First-principles data

ordered Ge0.75Sn0.25 in No. 115 / DFT-PBE / average volume per atom: 26.9 A^3/atom
Ag3Al5 in No. 38, +2.25% uniaxial strain parallel to [001] / DFT-PBEsol / lattice parameter along the a axis: 2.871 angstrom / lattice constant b: 7.925 angstrom / cell length c: 11.49 angstrom / calculated density: 5.822 g/cm³ / mean nearest-neighbour (NN) spacing: 2.785 angstrom / minimum first-shell distance around Al: 2.770 angstrom
RhCo in No. 156, 38% unlike-species pairs, P3m1 ordering / PW91 / calculated VBM–CBM gap: 0.00 eV
RuRh in No. 65, fixed RuAg cell / revPBE / density of states N(E) averaged over approximately EF ± 0.2 eV: 1.737 states/eV per atom / Fermi velocity averaged over the Fermi surface: 4.081 10⁵ m/s / spin polarization near the Fermi level: -9.74 % / largest single-site spin moment (m_max): 0.611 Bohr magnetons
Ru3PtRh2 in P3m1, -2% biaxial strain in the (0001) plane / DFT (LDA) / electronic density of states at the Fermi level N(EF): 1.146 states/eV per atom / avg. in-plane stress (+ = tension): -14.43 GPa
TiPtS4 in No. 10, fixed HfPtS4 cell / DFT-PBE (remark: doubtful) / electron effective mass: 1.38 m₀
Sn2SiGeO8 in No. 71, -2.25% (001) biaxial strain / DFT-PBE / electron effective mass: 0.27 m₀
PrAuPb in No. 194 / DFT-PBE / calculated density: 11.28 g/cm³ / mean nearest-neighbour (NN) spacing: 3.043 angstrom / lattice parameter along the a axis: 4.937 angstrom / cell length c: 7.603 angstrom / mean bond length between the Pb site and its 3 nearest neighbours: 2.851 angstrom [measured: a = 4.785, c = 7.681 Å (CaIn2 type, X-ray powder diffraction)]